Calculated properties

We ran HSE06 on F_i in low-density a-InGaZnO₄ (ρ = 5.53 g/cm³) (at a site where it rests at charge -1 as a fluoride ion, with F bonded to In at 2.20 Å, In at 2.20 Å, Zn at 2.30 Å, Fermi level at the conduction band minimum, against ½F2) (remark: a learned potential made the glass; not checked against measurements; one site in one model) and found that its formation energy (charge -1) is -3.20 eV.
When Ru(0001) with adsorbed RuCl is calculated with optB88-vdW//rev-vdW-DF2 (remark: the same calculation in rev-vdW-DF2 missed its lab check), the formation energy (against Ru(s), HCl(g) and H2(g)) is -0.40 eV.
We ran r2SCAN+rVV10//rev-vdW-DF2 on NH₂NH on Mo(110) precovered with 1.7 ethylbenzene molecules per nm² (1.75 nm² cell, PhEt: ethylbenzene) (remark: the same calculation in rev-vdW-DF2 missed its lab check on clean surfaces; the search may have missed a lower arrangement of the layer) and found that its formation energy (against NH3(g) and H2(g)) is -0.10 eV.
We ran RPBE//rev-vdW-DF2 on hfac adsorbed on Ir(211) (hfac: hexafluoroacetylacetonate) (remark: the same calculation in rev-vdW-DF2 missed its lab check) and found that its formation energy (against H2O(g), CH4(g), HF(g) and H2(g)) is 10.66 eV.
When CH₃O on CO-precovered Rh(111) (9.9 CO/nm²) (1.01 nm² cell) is calculated with optB88-vdW//rev-vdW-DF2 (remark: the same calculation in rev-vdW-DF2 missed its lab check on clean surfaces), the formation energy (against CH4(g), H2O(g) and H2(g)) is 1.07 eV and the change in adsorption energy from the clean surface (positive if weaker) is 0.31 eV.